PET-OMat, harmonic (on a structure that the potential relaxed and DFT didn't) gives Cr2H3Ta [R-3m, no. 166] (element: H) a lowest optical phonon at Γ (negative if imaginary) by a learned potential of 98 cm⁻¹, a highest phonon at Γ without the LO shift by a learned potential of 1606 cm⁻¹, a lowest phonon among the waves that double the cell (negative if imaginary) by a learned potential of 74 cm⁻¹, a most imaginary phonon (negative, or 0 if there is none) by a learned potential of 0 cm⁻¹, a top of the phonon spectrum by a learned potential of 1606 cm⁻¹ and a mean phonon frequency by a learned potential of 736 cm⁻¹.
time-dependent r2SCAN gives HPt2Tc4 [Cm, no. 8] a main peak of electron energy loss by TDDFT of 29.6 eV.